Relaxed structures from a DFT study of an O vacancy near the interface of amorphous HfO2 on monolayer WS2

They can include metastable forms and reference structures, such as a clean host or a free molecule. Learned potentials proposed many of the starting structures, and made any amorphous part.

A periodic cell (H8Hf46O95S32W16, charge +1, net moment 1 μB), relaxed in r2SCAN+rVV10:
197
Lattice="12.6808 0 0 0 10.9819 0 0 0 19.6542" pbc="T T T"
S 1.367 1.366 1.53
S 4.513 1.371 1.533
S 7.683 1.367 1.497
S 10.884 1.374 1.527
S 2.94 4.108 1.549
S 6.098 4.11 1.512
S 9.296 4.098 1.508
S 12.472 4.102 1.517
S 10.881 6.844 1.48
S 1.372 6.855 1.513
S 4.507 6.873 1.545
S 7.686 6.858 1.492
S 2.956 9.617 1.524
S 6.101 9.614 1.537
S 9.289 9.62 1.507
S 12.48 9.611 1.486
W 9.28 5.944 3.047
W 10.891 8.68 3.035
W 12.462 0.44 3.081
W 2.939 0.454 3.106
W 6.108 0.458 3.089
W 9.274 0.461 3.063
W 1.358 3.191 3.108
W 4.531 3.197 3.1
W 7.696 3.2 3.061
W 10.879 3.206 3.087
W 2.943 5.943 3.102
W 6.113 5.946 3.074
W 12.463 5.94 3.067
W 1.367 8.686 3.071
W 4.528 8.696 3.102
W 7.693 8.684 3.062
S 7.696 1.379 4.638
S 10.85 1.359 4.637
S 6.129 4.121 4.64
S 9.278 4.126 4.629
S 1.355 6.861 4.649
S 7.707 6.86 4.623
S 10.858 6.857 4.6
S 9.298 9.579 4.582
S 12.459 9.579 4.615
S 1.337 1.351 4.658
S 4.53 1.368 4.668
S 2.953 4.114 4.674
S 12.453 4.13 4.653
S 4.541 6.857 4.656
S 2.936 9.597 4.662
S 6.129 9.604 4.658
H 8.949 10.094 6.694
H 11.265 7.47 6.977
H 8.975 3.393 7.161
O 2.462 2.019 7.254
O 11.882 10.643 7.306
O 12.036 2.559 7.351
H 6.262 5.417 7.417
O 12.127 7.527 7.409
O 9.117 10.767 7.364
Hf 10.696 1.176 7.541
O 1.569 4.747 7.625
O 6.666 6.292 7.553
O 3.609 6.626 7.64
O 5.297 3.87 7.797
O 8.909 2.809 7.937
O 4.276 9.786 7.856
O 1.884 9.768 8.025
O 5.134 1.087 8.299
Hf 3.57 4.736 8.274
Hf 3.074 0.516 8.364
Hf 1.014 2.842 8.353
O 11.002 4.957 8.352
O 7.53 8.961 8.487
Hf 12.635 9.29 8.473
Hf 0.081 5.811 8.567
Hf 6.555 2.587 8.672
Hf 3.23 8.21 8.677
Hf 5.947 10.195 8.876
O 1.281 7.488 9.106
O 7.463 0.667 9.272
O 1.019 1.105 9.33
Hf 7.176 7.021 9.26
O 10.42 0.717 9.442
O 9.094 6.414 9.411
Hf 9.063 10.05 9.413
O 10.684 8.848 9.455
O 2.975 3.195 9.6
O 7.444 4.406 9.571
Hf 9.577 4.383 9.605
O 5.27 8.069 9.599
O 0.6 4.255 9.942
O 3.656 5.582 10.164
O 3.134 0.171 10.385
O 12.139 6.504 10.442
O 0.471 9.67 10.448
O 5.922 2.542 10.545
O 11.107 3.18 10.596
O 3.037 8.309 10.829
O 5.749 10.56 10.814
Hf 10.169 7.336 10.938
O 8.4 8.52 10.854
O 8.526 2.655 11.026
O 6.491 6.222 11.113
Hf 1.158 0.534 11.224
Hf 0.855 7.86 11.205
Hf 10.258 1.563 11.32
Hf 4.614 6.97 11.323
O 8.833 10.915 11.327
Hf 7.061 1.06 11.446
Hf 2.892 4.028 11.427
O 10.22 5.317 11.392
Hf 6.831 4.162 11.569
Hf 12.157 4.662 11.639
Hf 4.01 10.185 11.922
O 1.468 5.497 11.984
O 11.994 0.715 12.144
O 1.701 2.363 12.123
O 11.609 8.194 12.143
O 4.853 4.28 12.278
O 5.245 8.604 12.515
O 2.085 10.416 12.685
Hf 8.212 9.275 12.762
O 9.223 7.365 12.991
O 4.558 0.658 13.077
O 6.865 2.442 13.07
O 8.195 4.668 13.052
O 1.493 7.956 13.074
O 3.731 6.585 13.157
O 7.131 10.874 13.21
O 9.834 1.674 13.323
O 12.232 3.556 13.45
O 9.936 9.799 13.503
O 2.767 4.061 13.682
O 12.193 6.132 13.69
Hf 11.24 0.224 14.037
Hf 1.798 6.12 14.007
Hf 11.005 7.854 14.064
Hf 1.262 2.729 14.163
O 6.009 5.968 14.195
Hf 8.575 3.007 14.29
Hf 4.64 4.478 14.437
Hf 8.034 6.272 14.405
Hf 5.005 7.766 14.364
O 7.171 8.32 14.423
Hf 1.538 9.467 14.441
Hf 5.922 0.909 14.475
O 12.193 9.426 14.59
O 0.834 0.697 14.75
O 3.535 9.162 14.846
O 4.779 2.519 15.139
Hf 11.565 4.797 15.247
O 9.984 6.158 15.159
O 0.963 4.616 15.34
O 1.396 7.551 15.419
O 10.238 3.241 15.534
O 7.84 4.523 15.526
O 3.459 5.855 15.479
O 7.549 1.814 15.56
O 5.702 10.316 15.691
O 10.474 0.63 15.784
O 9.871 8.715 15.869
O 2.237 2.548 16.081
O 11.97 6.593 16.443
O 5.235 7.813 16.385
O 7.847 6.926 16.493
O 5.307 4.513 16.601
Hf 7.122 8.907 16.588
O 1.633 9.734 16.628
Hf 1.274 0.783 16.853
Hf 3.925 9.541 16.861
O 8.151 10.569 17.005
Hf 4.255 2.495 17.1
Hf 10.14 7.152 17.129
Hf 11.213 2.163 17.162
O 11.842 4.147 17.241
O 3.353 0.558 17.308
Hf 1.241 4.013 17.311
Hf 7.219 5.068 17.343
Hf 0.826 7.761 17.269
Hf 10.293 10.217 17.315
Hf 3.823 6.038 17.449
O 12.109 0.219 17.497
Hf 7.738 1.559 17.529
O 3.057 7.958 17.808
O 5.8 1.603 17.94
O 1.633 5.957 17.85
O 11.576 8.544 17.915
O 3.252 4.027 18.019
O 0.585 2.282 18.128
O 7.899 3.434 18.131
O 5.696 9.448 18.149
O 9.736 1.225 18.203
O 8.907 8.577 18.235
O 9.158 5.705 18.267
O 5.682 6.088 18.521
H 5.869 10.288 18.598
H 9.545 4.95 18.727
H 5.857 6.854 19.082
H 8.776 8.44 19.18

A periodic cell (H8Hf46O95S32W16, charge +2), relaxed in r2SCAN+rVV10:
197
Lattice="12.6808 0 0 0 10.9819 0 0 0 19.6542" pbc="T T T"
S 1.353 1.397 1.526
S 4.501 1.403 1.526
S 7.67 1.399 1.493
S 10.871 1.405 1.527
S 2.927 4.138 1.542
S 6.086 4.139 1.507
S 9.284 4.127 1.506
S 12.457 4.131 1.512
S 1.357 6.887 1.504
S 4.494 6.906 1.536
S 7.675 6.887 1.485
S 10.866 6.874 1.474
S 2.942 9.65 1.516
S 6.088 9.649 1.532
S 12.466 9.644 1.48
S 9.277 9.656 1.5
W 9.267 5.974 3.043
W 10.878 8.712 3.027
W 2.927 0.486 3.098
W 6.095 0.491 3.084
W 9.26 0.492 3.06
W 12.45 0.47 3.077
W 1.345 3.223 3.101
W 4.518 3.228 3.093
W 7.683 3.231 3.057
W 10.866 3.237 3.085
W 2.93 5.974 3.092
W 6.1 5.977 3.066
W 12.45 5.972 3.06
W 1.354 8.717 3.062
W 4.515 8.728 3.093
W 7.68 8.715 3.053
S 7.682 1.41 4.635
S 10.836 1.387 4.636
S 6.115 4.154 4.633
S 9.264 4.157 4.627
S 12.441 4.163 4.647
S 1.344 6.892 4.639
S 4.528 6.889 4.646
S 7.692 6.892 4.616
S 10.846 6.889 4.593
S 6.115 9.634 4.65
S 9.284 9.609 4.574
S 12.447 9.607 4.608
S 1.326 1.382 4.65
S 4.516 1.4 4.662
S 2.942 4.146 4.666
S 2.923 9.628 4.654
H 8.915 10.1 6.687
H 11.314 7.485 6.919
H 8.96 3.375 7.143
O 2.454 1.979 7.25
O 12.033 2.553 7.344
O 11.892 10.641 7.314
H 6.271 5.41 7.395
O 12.153 7.535 7.397
O 9.119 10.756 7.364
Hf 10.695 1.169 7.523
O 1.578 4.733 7.603
O 6.658 6.289 7.55
O 3.611 6.631 7.629
O 5.3 3.861 7.784
O 8.906 2.806 7.932
O 4.274 9.784 7.873
O 1.887 9.763 8.056
Hf 3.578 4.741 8.245
O 5.127 1.081 8.323
Hf 1.016 2.83 8.331
O 11.011 4.953 8.331
Hf 3.075 0.511 8.388
Hf 0.088 5.805 8.531
O 7.526 8.957 8.49
Hf 12.636 9.288 8.476
Hf 6.55 2.581 8.668
Hf 3.238 8.203 8.686
Hf 5.943 10.187 8.893
O 1.291 7.471 9.112
Hf 7.179 7.015 9.25
O 7.458 0.656 9.282
O 10.416 0.71 9.432
O 1.011 1.113 9.35
O 9.1 6.408 9.395
Hf 9.066 10.041 9.404
O 10.695 8.842 9.458
O 2.996 3.191 9.576
O 7.445 4.405 9.562
Hf 9.579 4.376 9.574
O 5.273 8.061 9.607
O 0.617 4.25 9.917
O 3.661 5.591 10.147
O 3.106 0.154 10.427
O 12.138 6.485 10.417
O 5.929 2.544 10.549
O 0.485 9.65 10.47
O 11.114 3.167 10.564
O 8.408 8.507 10.847
O 5.721 10.569 10.831
Hf 10.171 7.322 10.922
O 3.04 8.306 10.851
O 8.53 2.654 11.022
O 6.508 6.222 11.115
Hf 1.134 0.507 11.226
Hf 0.867 7.818 11.187
Hf 10.255 1.556 11.299
Hf 4.629 6.961 11.328
O 8.835 10.904 11.323
Hf 7.063 1.054 11.443
Hf 2.92 4.033 11.386
O 10.223 5.301 11.375
Hf 6.849 4.162 11.558
Hf 12.16 4.647 11.587
O 1.474 5.491 11.968
Hf 3.997 10.183 11.953
O 1.714 2.366 12.097
O 11.628 8.169 12.13
O 11.985 0.729 12.163
O 4.872 4.298 12.259
O 5.263 8.605 12.51
Hf 8.212 9.265 12.75
O 2.053 10.491 12.808
O 9.238 7.356 12.987
O 4.549 0.644 13.113
O 6.869 2.433 13.079
O 8.204 4.662 13.063
O 1.544 7.913 13.057
O 3.769 6.573 13.187
O 7.131 10.865 13.206
O 9.804 1.659 13.307
O 12.247 3.578 13.425
O 9.93 9.782 13.511
O 2.794 4.071 13.65
O 12.225 6.164 13.733
Hf 1.815 6.078 13.997
Hf 11.01 7.889 14.039
Hf 11.192 0.267 14.055
Hf 1.28 2.755 14.071
O 6.038 5.961 14.222
Hf 8.568 2.999 14.29
Hf 4.66 4.482 14.43
Hf 8.06 6.265 14.411
Hf 5.056 7.773 14.359
O 7.201 8.312 14.431
Hf 1.556 9.343 14.436
Hf 5.939 0.899 14.48
O 12.226 9.482 14.538
O 3.562 9.133 14.848
O 0.424 1.056 14.974
O 4.793 2.52 15.124
Hf 11.56 4.814 15.237
O 10.017 6.192 15.167
O 0.955 4.545 15.32
O 1.374 7.488 15.428
O 10.306 3.19 15.458
O 3.434 5.791 15.499
O 7.559 1.802 15.583
O 7.903 4.519 15.55
O 5.739 10.292 15.698
O 10.394 0.59 15.826
O 9.926 8.719 15.898
O 2.237 2.509 16.061
O 5.253 7.791 16.387
O 11.995 6.5 16.547
O 7.878 6.929 16.505
O 5.324 4.504 16.596
Hf 7.132 8.897 16.618
O 1.619 9.719 16.576
Hf 1.306 0.752 16.887
Hf 3.949 9.516 16.86
Hf 11.172 2.075 17.146
Hf 4.263 2.485 17.079
O 8.161 10.551 17.134
O 11.877 4.046 17.171
Hf 10.161 7.116 17.152
O 3.361 0.524 17.299
Hf 1.268 4.003 17.3
Hf 0.837 7.72 17.296
Hf 7.223 5.066 17.354
Hf 10.296 10.152 17.351
O 12.091 0.192 17.506
Hf 3.84 6.014 17.454
Hf 7.713 1.561 17.558
O 3.048 7.943 17.783
O 5.777 1.571 17.929
O 1.66 5.923 17.873
O 11.61 8.519 17.928
O 3.266 3.996 18.015
O 0.591 2.241 18.066
O 9.736 1.352 18.235
O 7.824 3.431 18.178
O 9.19 5.649 18.249
O 5.697 9.405 18.159
O 8.954 8.526 18.269
O 5.689 6.077 18.523
H 5.874 10.216 18.656
H 9.545 4.915 18.765
H 5.852 6.814 19.125
H 8.823 8.409 19.217

A periodic cell (H8Hf46O95S32W16), relaxed in r2SCAN+rVV10:
197
Lattice="12.6808 0 0 0 10.9819 0 0 0 19.6542" pbc="T T T"
S 7.628 1.39 1.282
S 10.861 6.864 1.443
S 1.345 1.394 1.504
S 4.501 1.401 1.514
S 10.84 1.375 1.545
S 2.92 4.133 1.525
S 6.104 4.132 1.502
S 9.267 4.12 1.498
S 12.436 4.117 1.504
S 1.348 6.874 1.491
S 4.489 6.909 1.511
S 7.679 6.91 1.46
S 2.94 9.644 1.493
S 12.482 9.628 1.464
S 6.088 9.674 1.519
S 9.298 9.694 1.5
W 9.074 0.605 3.039
W 7.68 3.093 3.034
W 6.112 6.006 3.041
W 9.255 6.001 3.026
W 12.43 5.962 3.047
W 1.36 8.707 3.047
W 7.685 8.73 3.027
W 10.919 8.684 3.013
W 12.474 0.434 3.061
W 2.909 0.474 3.077
W 6.182 0.558 3.055
W 1.336 3.218 3.088
W 4.513 3.231 3.072
W 10.85 3.226 3.08
W 2.931 5.967 3.072
W 4.499 8.73 3.071
S 9.291 9.662 4.523
S 1.322 1.379 4.637
S 4.524 1.396 4.625
S 10.801 1.353 4.622
S 6.136 4.149 4.59
S 9.229 4.148 4.606
S 12.425 4.151 4.634
S 1.342 6.877 4.62
S 4.532 6.891 4.623
S 7.691 6.921 4.596
S 10.837 6.883 4.596
S 2.927 9.623 4.638
S 12.464 9.592 4.598
S 6.117 9.662 4.614
S 2.944 4.144 4.65
S 7.635 1.431 4.784
H 8.92 10.097 6.64
H 11.464 7.465 6.78
H 8.924 3.36 7.124
O 2.442 1.969 7.27
H 6.288 5.424 7.346
O 11.932 10.656 7.348
Hf 10.695 1.16 7.446
O 12.025 2.558 7.399
O 12.205 7.522 7.405
O 9.154 10.691 7.368
O 1.575 4.728 7.633
O 6.64 6.299 7.574
O 3.607 6.638 7.62
O 5.31 3.859 7.787
O 8.895 2.837 7.947
O 4.28 9.767 7.906
O 1.901 9.745 8.095
Hf 3.589 4.748 8.214
O 5.124 1.078 8.342
Hf 1.022 2.823 8.347
Hf 3.078 0.498 8.395
O 11.053 4.938 8.386
Hf 0.108 5.817 8.548
O 7.519 8.952 8.512
Hf 12.648 9.281 8.487
Hf 6.557 2.58 8.655
Hf 3.257 8.181 8.724
Hf 5.949 10.191 8.902
O 1.307 7.46 9.158
O 7.462 0.654 9.278
Hf 7.177 7.015 9.263
O 10.39 0.739 9.394
O 1.036 1.115 9.377
O 9.106 6.399 9.399
Hf 9.078 10.044 9.389
O 10.707 8.842 9.472
O 3.032 3.196 9.56
O 7.437 4.416 9.576
Hf 9.574 4.368 9.581
O 5.268 8.035 9.641
O 0.713 4.247 10.009
O 3.622 5.628 10.116
O 3.121 0.142 10.436
O 12.13 6.484 10.427
O 0.491 9.645 10.487
O 5.942 2.543 10.551
O 11.139 3.179 10.578
O 5.738 10.57 10.845
Hf 10.168 7.325 10.929
O 3.049 8.292 10.905
O 8.416 8.508 10.855
O 8.545 2.661 11.008
O 6.532 6.233 11.136
Hf 1.145 0.494 11.243
Hf 0.869 7.808 11.22
Hf 10.263 1.556 11.273
Hf 2.814 4.07 11.328
O 8.841 10.907 11.32
Hf 7.075 1.061 11.445
O 10.211 5.302 11.395
Hf 4.632 6.903 11.371
Hf 6.835 4.169 11.562
Hf 12.143 4.665 11.616
O 1.447 5.578 11.988
Hf 4.007 10.156 11.952
O 1.71 2.366 12.103
O 11.62 8.165 12.144
O 11.983 0.726 12.151
O 4.838 4.403 12.208
O 5.294 8.593 12.503
Hf 8.202 9.269 12.754
O 2.068 10.489 12.815
O 9.231 7.359 12.996
O 4.556 0.599 13.142
O 6.858 2.438 13.079
O 8.188 4.656 13.073
O 1.521 7.946 13.097
O 3.757 6.614 13.247
O 7.146 10.883 13.222
O 9.802 1.672 13.292
O 12.247 3.588 13.437
O 9.922 9.79 13.512
O 2.767 4.108 13.617
O 12.207 6.174 13.757
Hf 11.188 0.275 14.044
Hf 1.797 6.111 14.03
Hf 1.285 2.774 14.078
Hf 10.994 7.899 14.062
O 6.028 5.991 14.218
Hf 8.552 2.983 14.32
Hf 4.632 4.527 14.413
Hf 8.054 6.265 14.415
Hf 5.072 7.823 14.377
O 7.213 8.321 14.446
Hf 5.941 0.901 14.505
Hf 1.545 9.382 14.465
O 12.212 9.491 14.541
O 0.477 1.022 14.934
O 3.548 9.143 14.873
O 4.776 2.548 15.075
O 10.006 6.203 15.186
O 0.938 4.564 15.333
Hf 11.544 4.829 15.265
O 10.303 3.2 15.464
O 7.895 4.526 15.547
O 3.389 5.765 15.527
O 1.354 7.518 15.457
O 7.55 1.8 15.62
O 5.73 10.264 15.697
O 10.415 0.616 15.813
O 9.928 8.721 15.899
O 2.224 2.544 16.053
O 5.236 7.773 16.396
O 7.876 6.926 16.514
O 5.319 4.519 16.564
O 11.982 6.517 16.576
O 1.608 9.735 16.606
Hf 7.137 8.89 16.655
Hf 1.307 0.774 16.881
Hf 3.952 9.537 16.885
Hf 4.25 2.541 17.041
O 8.164 10.559 17.07
Hf 11.159 2.09 17.17
O 11.861 4.064 17.188
Hf 10.151 7.137 17.184
O 3.359 0.548 17.255
Hf 1.258 4.035 17.314
Hf 0.826 7.745 17.331
Hf 7.232 5.06 17.363
Hf 10.29 10.179 17.352
O 12.094 0.213 17.487
Hf 3.84 6.043 17.469
Hf 7.679 1.528 17.648
O 3.039 7.964 17.792
O 5.733 1.628 17.889
O 1.649 5.949 17.886
O 11.594 8.549 17.934
O 0.582 2.26 18.049
O 3.256 4.028 18.007
O 7.883 3.415 18.12
O 9.74 1.292 18.228
O 5.702 9.375 18.16
O 9.174 5.661 18.259
O 8.931 8.559 18.269
O 5.691 6.031 18.517
H 9.512 4.999 18.88
H 5.878 9.938 18.93
H 8.84 8.555 19.235
H 5.83 6.585 19.297

A periodic cell (H8Hf46O95S32W16), relaxed in r2SCAN+rVV10:
197
Lattice="12.6808 0 0 0 10.9819 0 0 0 19.6542" pbc="T T T"
S 1.356 1.34 1.53
S 4.502 1.343 1.534
S 7.673 1.34 1.498
S 10.873 1.348 1.525
S 2.928 4.082 1.548
S 6.087 4.085 1.511
S 9.285 4.074 1.505
S 12.461 4.076 1.516
S 1.361 6.829 1.514
S 4.495 6.846 1.546
S 7.675 6.833 1.494
S 10.87 6.82 1.482
S 2.945 9.591 1.526
S 6.09 9.585 1.538
S 9.278 9.594 1.51
S 12.468 9.586 1.488
W 9.27 5.919 3.047
W 10.88 8.655 3.039
W 2.927 0.428 3.108
W 6.098 0.431 3.09
W 9.266 0.437 3.066
W 12.451 0.416 3.082
W 1.347 3.165 3.108
W 4.519 3.171 3.1
W 7.685 3.175 3.06
W 10.869 3.18 3.085
W 2.932 5.916 3.103
W 6.102 5.92 3.075
W 12.452 5.914 3.069
W 1.356 8.66 3.073
W 4.518 8.669 3.104
W 7.683 8.658 3.066
S 10.841 1.337 4.639
S 7.685 1.353 4.638
S 6.118 4.094 4.64
S 9.268 4.099 4.628
S 7.697 6.833 4.625
S 10.847 6.83 4.603
S 9.287 9.556 4.587
S 12.449 9.555 4.618
S 1.326 1.326 4.662
S 4.519 1.342 4.668
S 2.941 4.087 4.674
S 12.442 4.104 4.653
S 1.344 6.835 4.651
S 4.53 6.83 4.659
S 2.925 9.57 4.663
S 6.117 9.578 4.66
H 8.977 10.093 6.704
H 11.227 7.481 7.012
H 8.981 3.404 7.168
O 2.471 2.04 7.254
O 11.879 10.655 7.297
O 12.035 2.569 7.353
H 6.261 5.426 7.437
O 12.107 7.539 7.404
O 9.12 10.776 7.368
Hf 10.696 1.187 7.558
O 1.572 4.761 7.626
O 6.678 6.297 7.558
O 3.615 6.628 7.654
O 5.299 3.88 7.812
O 4.282 9.801 7.846
O 8.909 2.811 7.937
O 1.886 9.786 8.006
O 5.144 1.097 8.294
Hf 3.57 4.737 8.299
O 10.986 4.977 8.342
Hf 3.079 0.531 8.361
Hf 1.014 2.855 8.36
O 7.541 8.967 8.497
Hf 12.636 9.303 8.466
Hf 0.074 5.821 8.568
Hf 6.565 2.595 8.682
Hf 3.229 8.228 8.665
Hf 5.954 10.202 8.875
O 1.275 7.506 9.084
O 7.472 0.674 9.274
O 1.024 1.113 9.324
Hf 7.182 7.026 9.27
O 9.097 6.434 9.425
Hf 9.069 10.06 9.428
O 10.43 0.724 9.453
O 10.688 8.859 9.454
O 2.957 3.201 9.614
O 7.452 4.416 9.577
Hf 9.583 4.398 9.618
O 5.278 8.086 9.588
O 0.565 4.267 9.917
O 3.68 5.566 10.183
O 3.149 0.189 10.374
O 12.147 6.526 10.443
O 0.468 9.691 10.43
O 5.926 2.547 10.548
O 11.098 3.191 10.602
O 3.036 8.317 10.8
O 5.762 10.564 10.809
O 8.415 8.539 10.874
O 8.527 2.659 11.03
Hf 10.181 7.352 10.957
O 6.487 6.228 11.114
Hf 1.17 0.562 11.231
Hf 0.852 7.893 11.197
Hf 10.27 1.571 11.342
Hf 4.611 6.993 11.311
O 8.844 10.931 11.338
O 10.226 5.334 11.394
Hf 7.067 1.066 11.457
Hf 2.913 4.009 11.469
Hf 6.838 4.166 11.582
Hf 12.166 4.673 11.65
Hf 4.023 10.205 11.922
O 1.483 5.469 11.975
O 12.006 0.724 12.148
O 1.7 2.369 12.125
O 11.618 8.217 12.152
O 4.869 4.247 12.303
O 5.224 8.611 12.521
O 2.095 10.39 12.64
Hf 8.254 9.296 12.789
O 9.244 7.381 13.007
O 4.576 0.681 13.063
O 6.878 2.445 13.072
O 8.204 4.676 13.052
O 3.73 6.577 13.126
O 1.494 7.955 13.057
O 7.137 10.877 13.215
O 9.857 1.696 13.336
O 12.232 3.57 13.43
O 9.973 9.828 13.515
O 12.191 6.123 13.649
O 2.776 4.053 13.707
Hf 1.809 6.12 13.992
Hf 11.285 0.253 14.076
Hf 11.033 7.848 14.092
Hf 1.236 2.721 14.233
O 6.011 5.966 14.181
Hf 8.584 3.018 14.301
Hf 4.647 4.468 14.449
Hf 8.037 6.282 14.407
Hf 4.992 7.749 14.365
O 7.167 8.326 14.417
Hf 1.557 9.479 14.43
Hf 5.931 0.917 14.485
O 12.208 9.433 14.616
O 0.944 0.643 14.697
O 3.548 9.182 14.833
O 4.803 2.52 15.16
Hf 11.59 4.773 15.226
O 9.976 6.129 15.152
O 0.987 4.666 15.333
O 1.435 7.563 15.397
O 7.808 4.527 15.523
O 3.496 5.9 15.457
O 7.557 1.815 15.558
O 10.207 3.261 15.565
O 5.697 10.335 15.698
O 10.425 0.619 15.781
O 9.853 8.707 15.862
O 2.281 2.565 16.09
O 11.968 6.663 16.331
O 5.236 7.83 16.38
O 7.838 6.926 16.488
O 5.295 4.523 16.614
Hf 7.113 8.91 16.582
O 1.639 9.744 16.622
Hf 1.237 0.815 16.832
Hf 3.914 9.56 16.857
O 8.13 10.57 17.002
Hf 11.241 2.208 17.133
Hf 4.25 2.492 17.12
Hf 10.145 7.152 17.111
Hf 0.826 7.778 17.236
O 3.35 0.57 17.313
Hf 1.22 3.994 17.296
O 11.826 4.203 17.257
Hf 7.208 5.077 17.341
Hf 10.28 10.243 17.317
Hf 3.805 6.04 17.442
O 12.103 0.218 17.485
Hf 7.759 1.566 17.529
O 1.615 5.967 17.814
O 3.06 7.967 17.811
O 11.576 8.524 17.917
O 5.815 1.603 17.952
O 3.242 4.041 18.027
O 7.894 3.448 18.137
O 9.735 1.196 18.205
O 0.577 2.3 18.174
O 8.901 8.576 18.227
O 5.687 9.468 18.151
O 9.152 5.718 18.269
O 5.669 6.113 18.522
H 5.863 10.332 18.553
H 9.55 4.94 18.678
H 5.843 6.915 19.03
H 8.773 8.42 19.169

A periodic cell (H8Hf46O95S32W16, charge +1, net moment 1 μB), relaxed in r2SCAN+rVV10:
197
Lattice="12.6808 0 0 0 10.9819 0 0 0 19.6542" pbc="T T T"
S 7.563 1.234 1.443
S 1.266 1.202 1.535
S 4.421 1.218 1.523
S 12.377 3.948 1.506
S 2.845 3.953 1.52
S 6.02 3.962 1.498
S 9.211 3.952 1.503
S 1.28 6.712 1.503
S 4.424 6.727 1.516
S 7.62 6.732 1.497
S 10.796 6.695 1.471
S 2.869 9.47 1.522
S 6.026 9.467 1.549
S 9.225 9.492 1.548
S 12.405 9.461 1.501
S 10.784 1.206 1.558
W 9.198 5.799 3.049
W 2.845 0.306 3.103
W 6.034 0.335 3.085
W 12.393 0.269 3.097
W 9.085 0.384 3.079
W 1.27 3.038 3.092
W 7.601 3.03 3.057
W 4.438 3.053 3.076
W 10.79 3.061 3.086
W 2.858 5.789 3.073
W 6.033 5.802 3.057
W 12.369 5.792 3.059
W 1.288 8.534 3.075
W 4.442 8.547 3.093
W 7.616 8.543 3.075
W 10.846 8.501 3.053
S 10.753 1.213 4.644
S 2.866 3.97 4.649
S 6.036 3.976 4.62
S 9.187 3.978 4.627
S 12.371 3.982 4.639
S 1.279 6.699 4.636
S 4.455 6.701 4.63
S 7.622 6.713 4.62
S 10.778 6.691 4.623
S 12.394 9.423 4.634
S 9.228 9.459 4.583
S 1.256 1.21 4.664
S 4.438 1.232 4.654
S 7.56 1.266 4.7
S 2.861 9.445 4.661
S 6.04 9.463 4.653
H 8.931 10.109 6.67
H 11.369 7.533 6.902
H 8.96 3.416 7.131
O 2.427 2.048 7.27
O 11.933 10.688 7.333
O 12.024 2.599 7.378
H 6.256 5.478 7.381
O 12.177 7.586 7.43
O 9.145 10.749 7.362
Hf 10.706 1.19 7.473
O 1.57 4.799 7.641
O 6.628 6.36 7.555
O 3.586 6.71 7.625
O 5.293 3.936 7.781
O 8.9 2.87 7.936
O 4.269 9.84 7.877
O 1.894 9.827 8.089
O 5.129 1.14 8.302
Hf 3.575 4.821 8.251
Hf 3.074 0.573 8.389
Hf 1.005 2.895 8.355
O 11.059 4.999 8.392
O 7.529 9.005 8.505
Hf 12.652 9.344 8.523
Hf 6.553 2.645 8.623
Hf 0.111 5.89 8.578
Hf 3.241 8.263 8.715
Hf 5.944 10.241 8.877
Hf 7.183 7.069 9.246
O 1.294 7.551 9.168
O 7.459 0.708 9.265
O 10.405 0.769 9.403
O 1.021 1.191 9.38
O 9.111 6.466 9.408
Hf 9.07 10.095 9.405
O 7.446 4.478 9.539
O 10.703 8.901 9.483
O 3.022 3.28 9.589
Hf 9.582 4.432 9.593
O 5.269 8.125 9.615
O 0.702 4.327 10.013
O 3.611 5.714 10.137
O 3.114 0.218 10.422
O 5.936 2.607 10.503
O 12.145 6.555 10.457
O 0.497 9.726 10.51
O 11.147 3.236 10.581
O 5.718 10.618 10.814
Hf 10.177 7.391 10.942
O 3.048 8.386 10.895
O 8.423 8.579 10.88
O 8.546 2.728 10.998
O 6.515 6.293 11.091
Hf 1.16 0.591 11.256
Hf 10.261 1.614 11.264
Hf 4.641 7.018 11.347
Hf 0.878 7.895 11.267
O 8.831 10.979 11.321
Hf 7.048 1.112 11.402
Hf 2.835 4.156 11.372
O 10.23 5.365 11.399
Hf 6.816 4.236 11.518
Hf 12.158 4.719 11.626
Hf 3.989 10.225 11.943
O 1.427 5.658 12.033
O 11.984 0.798 12.141
O 1.715 2.465 12.124
O 4.839 4.418 12.204
O 11.627 8.241 12.154
O 5.256 8.663 12.558
Hf 8.227 9.361 12.781
O 2.075 10.565 12.815
O 6.826 2.514 13.013
O 8.188 4.742 12.999
O 9.245 7.433 13.015
O 4.519 0.728 13.067
O 3.724 6.669 13.157
O 1.504 8.078 13.161
O 7.101 10.941 13.18
O 9.838 1.758 13.278
O 12.272 3.692 13.494
O 9.942 9.899 13.52
O 2.787 4.207 13.666
O 12.237 6.28 13.856
Hf 11.254 0.383 14.042
Hf 1.308 2.86 14.123
O 6.06 6.07 14.101
Hf 1.804 6.228 14.065
Hf 10.999 7.983 14.072
Hf 8.524 3.045 14.177
Hf 5.886 0.973 14.445
Hf 4.673 4.605 14.397
Hf 8.077 6.326 14.397
Hf 4.985 7.814 14.397
O 7.212 8.375 14.48
Hf 1.526 9.567 14.536
O 12.188 9.587 14.595
O 0.561 1.017 14.868
O 3.524 9.204 14.921
O 4.77 2.629 15.102
O 10.068 6.263 15.232
Hf 11.634 4.903 15.32
O 10.241 3.399 15.377
O 7.897 4.555 15.436
O 1.022 4.712 15.4
O 7.524 1.837 15.492
O 3.544 6.059 15.459
O 1.276 7.645 15.523
O 5.694 10.423 15.725
O 10.358 0.782 15.774
O 9.989 8.699 15.872
O 2.179 2.637 16.04
O 5.459 4.69 16.444
O 5.288 7.862 16.429
O 7.88 6.848 16.53
Hf 7.182 8.849 16.599
O 1.619 9.91 16.699
O 8.229 10.511 16.663
O 12.01 6.34 16.898
Hf 3.998 9.704 16.892
Hf 1.26 0.974 17.017
Hf 10.559 2.334 17.126
Hf 4.255 2.594 17.066
O 3.461 0.674 17.248
O 12.041 3.679 17.153
Hf 10.21 7.188 17.205
Hf 7.382 4.915 17.286
Hf 10.36 10.285 17.278
Hf 7.648 1.323 17.449
Hf 1.383 4.099 17.436
Hf 4.009 6.198 17.439
Hf 0.93 7.819 17.403
O 12.003 0.704 17.553
O 8.575 3.155 17.63
O 3.129 8.111 17.833
O 3.442 4.219 17.894
O 1.822 6.052 17.92
O 11.678 8.68 17.856
O 5.91 2.097 17.968
O 5.858 9.737 18.102
O 8.948 8.668 18.213
O 9.524 0.897 18.301
O 9.2 5.669 18.289
O 1.437 2.373 18.415
O 5.889 5.966 18.498
H 9.604 5.096 18.956
H 5.869 9.536 19.053
H 8.852 8.713 19.181
H 6.106 6.382 19.343
